{"formula": "rhombohedral Zr2V3Fe", "sg": "R-3m", "xc": "DFT-r2SCAN", "elastic constant (C11) [GPa]": 200, "elastic constant (C12) [GPa]": 72.4, "elastic constant (C13) [GPa]": 88.1, "elastic constant (C33) [GPa]": 157, "elastic constant (C44) [GPa]": 41.9, "elastic constant (C14) [GPa]": 11.9}